Task: estimate the rSCAN result for zinc metagermanate in P21/m, no. 11 (remark: doubtful).
Answer: hole eff. mass (directional harmonic avg.) 2.109 m0

Q: What does v2-sregTM give for In2Hf2O7 in C2/m, no. 12 (cell parameters taken from Ga2Hf2O7) (remark: doubtful)?
A: The hole eff. mass (directional harmonic avg.) is 1.651 m0.

Q: What does DFT-LDA give for hexagonal gallium phosphide (at a pressure of 4 GPa)?
A: The hole eff. mass (directional harmonic avg.) is 0.271 m0.
Measurements on GaP (sphalerite, F-43m) at ambient pressure find a hole mass of 0.67 m_e.

Task: estimate the DFT-LDA result for wurtzite aluminum phosphide (-2.25% biaxial strain parallel to (0001), zero out-of-plane strain).
Answer: hole eff. mass (directional harmonic avg.) 0.448 m0, E(ε) − E(0) 14.92 meV per atom and avg. in-plane stress (+ = tension) -5.432 GPa

Q: What does DFT-LDA give for SrPtF6 in Fm-3m, no. 225 (+4.5% biaxial strain parallel to (001), zero out-of-plane strain) (remark: doubtful)?
A: The hole eff. mass (directional harmonic avg.) is 7.518 m0.

Task: estimate the DFT-LDA result for C2H9N4Te4P in Cc.
Answer: hole eff. mass (directional harmonic avg.) 0.818 m0

Task: estimate the r2SCAN meta-GGA result for ramsdellite titanium dioxide in Pnma, no. 62.
Answer: hole eff. mass (directional harmonic avg.) 1.944 m0
As measured, TiO2 (anatase, I41/amd) has a hole mass of 0.8 m_e.

Q: What does r²SCAN+rVV10 give for MgCdPb2O4 in Pmm2, no. 25 (cell parameters taken from MgCdSn2O4)?
A: The hole eff. mass (directional harmonic avg.) is 0.890 m0 and the 50th-percentile optical transition energy is 4.262 eV.

Task: estimate the DFT-LDA result for Sr2ZrPdO6 in Fm-3m, no. 225.
Answer: hole eff. mass (directional harmonic avg.) 1.933 m0

Q: What does AM05 give for KNbO3 in Amm2 (at 5 GPa) (remark: doubtful)?
A: The hole eff. mass (directional harmonic avg.) is 1.455 m0.

Task: estimate the r2SCAN meta-GGA result for SrCu2SiS4 in P-42c (at 4.5 GPa).
Answer: hole eff. mass (directional harmonic avg.) 1.396 m0

Q: What does PBEsol+D3(BJ) give for KNaTl2Cl8 in I-4, no. 82 (uniaxially strained by -1% along [100]) (remark: doubtful)?
A: The hole eff. mass (directional harmonic avg.) is 2.408 m0.

Q: What does DFT (PBEsol) give for Ba3La3LuO9 in R3?
A: The hole eff. mass (directional harmonic avg.) is 1.504 m0.

Q: What does mBEEF give for TiSnPtS6 in Cm, no. 8 (remark: doubtful)?
A: The hole eff. mass (directional harmonic avg.) is 0.890 m0.

Q: What does MS-PBEl give for HfV2WO10 in P4, no. 75 (at a pressure of 10 GPa) (remark: doubtful)?
A: The hole eff. mass (directional harmonic avg.) is 0.554 m0.

Task: estimate the DFT (PBEsol) result for GaAl3As4 in P-43m, no. 215.
Answer: hole eff. mass (directional harmonic avg.) 0.195 m0

Task: estimate the optB88-vdW result for SiCl3 in R-3, no. 148 (under biaxial strain of -2.4% in the (0001) plane).
Answer: hole eff. mass (directional harmonic avg.) 2.027 m0, E(ε) − E(0) 4.117 meV per atom and avg. in-plane stress (+ = tension) -1.111 GPa

Task: estimate the DFT-LDA result for Hf2SnGeO8 in Cmmm, no. 65.
Answer: hole eff. mass (directional harmonic avg.) 1.715 m0

Q: What does DFT (PBEsol) give for Ga2AlPS3 in Cm, no. 8 (remark: doubtful)?
A: The hole eff. mass (directional harmonic avg.) is 0.792 m0.

Q: What does LAK give for As2S2Se in R3m (-1% biaxial strain in the (0001) plane)?
A: The hole eff. mass (directional harmonic avg.) is 1.803 m0.

Task: estimate the r2SCAN meta-GGA result for lead zirconate in Amm2, no. 38 (uniaxially strained by -0.75% along [001]).
Answer: hole eff. mass (directional harmonic avg.) 0.608 m0, E(ε) − E(0) 0.371 meV per atom and uniaxial stress (+ tensile, − compressive) -1.081 GPa

Q: What does rev-vdW-DF2 give for AlB2N3 in Cm, no. 8 (at a pressure of 3 GPa) (remark: doubtful)?
A: The hole eff. mass (directional harmonic avg.) is 1.093 m0.

Q: What does DFT-LDA give for PNO2Cl6 in C2/m, no. 12 (remark: doubtful)?
A: The hole eff. mass (directional harmonic avg.) is 2.307 m0.

Task: estimate the DFT (PBEsol) result for K2Sb2SSe3 in P1, no. 1 (at a pressure of 8 GPa) (remark: doubtful: the gap is so narrow that the bands may be inverted).
Answer: hole eff. mass (directional harmonic avg.) 0.396 m0